DFT results

Sn₂HfGeSb₄ (Cm, #8) was studied in PBE, where its mean first-shell distance ⟨R⟩ for the Sb site equals 2.823 Å.

Within rev-vdW-DF2, AlBSb2 (C2/m) is found to have a mean first-shell distance ⟨R⟩ for the Sb site of 2.327 Å.